| Crystal | Space group | Case | Method | Remark | Result |
|---|---|---|---|---|---|
| MnCrGa | Fmm2 | - | MACE-MPA-0 (machine-learned potential) | - | enthalpy of mixing ΔH_mix from the I4/mmm end members Mn2Ga and Cr2Ga -25.51 meV/atom |
| AuAg12Sn3 | Amm2 | neutral Ag-site vacancy (site 6 of 7), 32 atoms per supercell, pure elements as reference | hybrid DFT (HSE06) | doubtful: it includes the strain energy of another functional's geometry | defect formation enthalpy ΔHf 0.70 eV |
| TaTe5 | Cmcm | neutral Te vacancy (6-fold site), 36-atom cell, Ta-rich | PET-OMat-S (machine-learned potential) | doubtful: it includes the strain energy of another functional's geometry | defect formation enthalpy ΔHf 0.18 eV |
| Hf5NbIn2 | C2/m | substitutional Mg on the In site, site fraction 1/8 | DFT (r2SCAN) | - | energy of substitution 0.59 eV |
| Hf4C3(10-11) | R-3m | 14.1 Å slab | N12 | doubtful: it includes the strain energy of another functional's geometry | surface energy γ 3.41 J/m² |
| Sn4SbP2 | R-3m | - | DFT (PBEsol) | - | bulk modulus B0 57 GPa |
| Ca2CdAs2 | Cmc2_1 | neutral Ca-site vacancy (5-fold site), 30 atoms per supercell, pure elements as reference | MACE-MPA-0+D3(BJ) (machine-learned potential) | - | defect formation enthalpy ΔHf 4.05 eV |
| Fe5Si3 | P6_3/mcm | substitutional Cu on the Fe site (8-fold site), site fraction 1/20 | DFT (PBEsol) | - | density of states N(E) averaged over approximately EF ± 0.4 eV 0.901 states/eV per atom; spin polarisation in the vicinity of the Fermi level -29.82 %; net spin magnetisation per cell 25.72 μ_B; maximum local spin moment 1.649 μ_B |
| GdWO4Cl | C2/m | Se substituting for Cl, 1 in 4 | DFT (r2SCAN) | - | calculated gap between the highest occupied and lowest unoccupied levels 0.913 eV |
| α-Ta2C | P-3m1 | substitutional In on the Ta site, site fraction 1/18 | r2SCAN+SOC | doubtful: it includes the strain energy of another functional's geometry | energy of substitution 3.46 eV |
| Zr2WCr2Mo | C2/m | - | DFT (LDA) | doubtful: it includes the strain energy of another functional's geometry | formation enthalpy -0.04 eV/atom |
| InGa4As4Sb | Cm | neutral As-site vacancy (site 4 of 4), 30 atoms per supercell, pure elements as reference | hybrid DFT (HSE06) | doubtful: it includes the strain energy of another functional's geometry | defect formation enthalpy ΔHf 3.85 eV |